Calculated properties

At the r²SCAN with the gap of HSE06, with independent particles level, CoFe2As2P4 in P-1, No. 2 (gap: HSE06) shows a layer thickness d (OD = 3, λ = 193 nm) of 32 nm, a film refractive index at 193 nm of 2.31 and a k_film(193 nm) of 3.15.
According to phonons at Γ and the response to a field (r²SCAN+rVV10), RbNaAl2Bi2Sb6 in Pmn21 (temperature: 600, bands: hse06, carriers: electrons, doping: 19) has an ε_s (AMSET input) of 16.9 and an effective polar-optical-phonon (POP) energy of 12 meV.